formula	symmetry	system	functional	remark	result
zinc blende Al0.75Sc0.25N with Be on 2.08% of the cation sites and O on 2.08% of the anion sites	-	stress-free, one quasi-random Al35Sc12BeN47O cell	HSE06 on r²SCAN+rVV10 geometries	not checked against measurements	ΔE vs. wurtzite (B4) 104.9 meV per formula unit
rhodium aluminide	Pm-3m	Zn solute, rich limits from the elemental reference phases or the onset of spontaneous vacancy formation, neglecting secondary compound phases	RPBE on r²SCAN geometries	the same calculation in r2SCAN missed its lab check	equilibrium activation energy Q for diffusion via Al vacancies in the Rh-rich limit, measured from its lowest-energy site 1.98 eV; activation energy for Al-vacancy-mediated diffusion at equilibrium under Al-rich conditions, referenced to the most stable site 3.57 eV
alpha-cristobalite SiO₂ (101) surface carrying 4.9 × 10¹⁴ single silanols/cm²	-	band of the bend of OH bonded to B and Hf (the higher in wavenumber of 2 such; one mode per cell) at the reacting site after the step B-O-H* + HfCl4 → B-O-HfCl3* + HCl (earlier: BCl3 binds at O-H and loses Cl as HCl, then H2O replaces the grafted group's Cl with OH, releasing HCl (twice)), computational cell 1.6 nm² in area	rev-vdW-DF2	such values missed their lab check in r2SCAN+rVV10; the product may have lower forms	harmonic vibrational frequency 963 1/cm
gaseous c-C2H4O	-	name: ethylene oxide	binary-encounter-Bethe (BEB) theory on G0W0 levels//ωB97X-D3(BJ)	not checked against measurements	k_iz (Maxwellian, T_e = 2 eV) 8.6e-17 m³/s; k_iz (Maxwellian, T_e = 3 eV) 8.7e-16 m³/s; k_iz (Maxwellian, T_e = 5 eV) 6.7e-15 m³/s; k_iz (Maxwellian, T_e = 10 eV) 4e-14 m³/s
amorphous In-Ga mixed oxide with a molar In-to-Ga ratio of 2:1	-	O atom (neighbours In at 2.10 Å (which has 6 O), In at 2.12 Å (5 O), In at 2.21 Å (6 O), Ga at 2.29 Å (5 O)), quenched structure 5, no defects, broadening of 1 eV, energy axis shifted so the ZnO peak matches experiment	r²SCAN with a full core hole	such values missed their lab check; a learned potential made the glass	photon energy at which the O K-edge absorption cross section first reaches 0.25 Mb 531.52 eV; spectral centroid E_c of the oxygen K-edge absorption in the range 528 to 548 eV 538.72 eV; photon energy of the 1st of 4 absorption maxima at the oxygen K edge 533.6 eV; O K-edge NEXAFS peak energy (2nd peak out of 4) 536.6 eV; energy of the 3rd of 4 peaks in the O K-edge XAS spectrum 539.6 eV; O K-edge NEXAFS peak position (4th of 4) 547.5 eV
freestanding corundum-type Al₂O₃ (α phase, R-3c) nanosheet with (10-10) faces and a thickness of 12 cation layers	-	hkl for a 4.8 × 4.8 × 13.0 Å cell, surface substitution of 2 × (2 N for 3 O) per 62 Å² cell per side	r²SCAN+rVV10	not checked against measurements	surface stress σ_s parallel to the 4.75 Å side of the cell (+ tensile, − compressive) -1.60 N/m; tension-positive surface stress at right angles to the cell's 4.75 Å side 0.55 N/m; magnitude of the surface shear stress along the 4.75 Å cell edge 0.00 N/m
Bi on Ta's site in amorphous Cu50Ta50	-	mean over sites	r2SCAN	a learned potential made the glass	Bader charge on the Bi atom -0.47 e; volume enclosed by the zero-flux surfaces around Bi 22.3 Å³; local moment on the Bi atom 0 Bohr magnetons; shortest Bi–X distance (X = any atom) 2.64 Å
gas-phase dissociation Mn2(CO)10⁺ → Mn(CO)5⁺ + Mn(CO)5	-	-	ωB97M-V//ωB97X-D3(BJ)	not checked against measurements; far from the other functionals; the double hybrid and the other functionals disagree	energy change on dissociation at 0 K 1.23 eV
Al(CH₃CH(CH₂)CH₃)2(ads) + ZrF₄(ads) → Al(CH₃CH(CH₂)CH₃)2F(ads) + ZrF₃(ads) on Al-terminated D0₂₃-ZrAl₃(110)	-	-	harmonic transition-state theory on rev-vdW-DF2	this method missed its lab check on barriers; the saddle has no imaginary mode on a rigid slab	common logarithm of the rate constant of the forward reaction in s⁻¹ per site, at 200 °C and unit coverages 3.5; common logarithm of the rate constant of the forward reaction in s⁻¹ per site, at 300 °C and unit coverages 5.3; common logarithm of the rate constant of the forward reaction in s⁻¹ per site, at 400 °C and unit coverages 6.6; log10 of the reverse rate coefficient in s⁻¹ per surface site at 300 °C, for unit coverages of the reacting species 10.0
amorphous 1:1:4 indium-gallium-zinc oxide	-	O atom (bonded to 1 In and 2 Ga; 3.22 Å from the defect) at interstitial H (charge -1; as a hydroxyl; nearest metals Ga at 2.4 Å, Ga at 2.6 Å, Ga at 2.6 Å, Zn at 2.7 Å and Zn at 2.8 Å)	r2SCAN	not checked against measurements; a learned potential made the glass; it may ionize in a larger cell; metals trap two of the electrons, and in HSE06 such forms are almost never as stable as charge +1; includes a lasting rearrangement of the glass; without the cell's charged background, about 0.2 eV higher per unit of positive charge; with the core hole its sign may differ	ΔE_B(O 1s, initial state) with respect to the pristine-film O average -0.24 eV; initial-state oxygen 1s core-electron binding energy minus that of the same atom without the defect -0.23 eV
O vacancy near the interface of SiO₂ on polar Al₀.₂₅Ga₀.₇₅N surfaces	-	d = 1.4 Å into a-SiO₂ from the metal-polar (0001) Al₀.₂₅Ga₀.₇₅N interface (#1), site coordinated by 1 Ga and 2 Si	TASK	one site in one model; a metastable level in HSE06; includes a wider rearrangement of the stack; the same calculation in HSE06 missed its lab check	ε(-1/-2) − E_VBM, Al₀.₂₅Ga₀.₇₅N 2.56 eV
zinc-blende Si₀.₅Ge₀.₅	-	Hg_Si, an ordered alloy, charge 0, spin 1, about C3v symmetry, nucleus: Ge with 3 Si at 2.36 to 2.39 Å and 1 Hg at 2.59 Å, with the most spin, mean of 3 alike	DD-PBE0 on HSE06 geometries	the ground state is unsure	atomic spin population (Voronoi partitioning) 0.197 electrons
a shorted capacitor of tetragonal (P42/nmc) ZrO2 (100) between Rh(110) electrodes	-	8 cation planes thick, clamped to the polar phase's lattice, pseudocubic indices, fourfold axis in the plane along the polar phase's long axis, fcc Rh strained to fit the film, abrupt single-domain model	r²SCAN+rVV10	not checked against measurements	electrode ε_2 (lower principal value, matched to film, tensile +) -1.8 %; algebraically larger principal strain of the electrode made commensurate with the film (compression negative) 0.0 %
monoclinic gallium oxide	-	P_O, on O bonded to 3 Ga at 1.91 Å on average, magnetization 0 μB per cell at charge +3 and 1 μB per cell at charge +2, not the lowest-energy form at charge +3	HSE06	it has rearranged away from the named sites; one charge is never the lowest (negative U); such values missed their lab check	structural relaxation energy of the q = +3 state from the atomic positions of the q = +2 state 2.49 eV; Huang–Rhys factor in charge state +3, starting from the geometry of charge state +2 37; effective vibrational energy ħΩ of the charge +3 state along the +3/+2 configuration coordinate 66 meV; effective vibrational energy ħΩ of the charge +2 state along the +3/+2 configuration coordinate 35 meV
hydroxylated wurtzite ZnO(0001) with a bridging OH density of 5.6 × 10¹⁴ cm⁻²	-	surface Zn atom (bonded to 4 O; 1.3 Å below the adsorbate-free surface's top heavy atom) beside intact adsorbed SiH4, θ = 0.92 nm⁻²	r²SCAN+rVV10	the slab has an unscreened polarization field; at best metastable, as a reacted form is lower; a bond of the surface opens	Zn-O bond length (min) 1.94 Å; longest Zn–O bond length 2.04 Å
amorphous Ga-Zn mixed oxide with a molar Ga-to-Zn ratio of 1:5	-	Zn atom (bonded to 4 O; 3.31 Å from the defect) at an O vacancy (charge +2; the missing O was bonded to 1 Ga and 2 Zn; nearest metals Zn at 2.2 Å, Zn at 2.3 Å, Ga at 2.7 Å, Ga at 3.1 Å and Zn at 3.3 Å)	LAK on r²SCAN geometries	such values missed their lab check; a learned potential made the glass; includes a lasting rearrangement of the glass	⁶⁷Zn quadrupolar coupling constant C_Q 47.7 MHz